Simulation summary

| formula | case | method | remark | core-level O 1s binding-energy shift (relative to its element's mean in the defect-free film) [eV] |
|---|---|---|---|---|
| low-density non-crystalline InGaZnO₄ (mass density 5.24 g/cm³) | O atom (neighbours Ga at 1.83 Å (which has 4 O), Zn at 1.88 Å (3 O), Zn at 1.90 Å (3 O); 3.28 Å from the defect) at an O vacancy (charge 0; the missing O was bonded to 1 In and 2 Zn; nearest metals In at 1.7 Å, Zn at 1.7 Å, Zn at 2.9 Å, Ga at 3.1 Å and Ga at 3.3 Å) | LAK ΔSCF on r2SCAN geometries | not checked against measurements; a learned potential made the glass | 0.84 |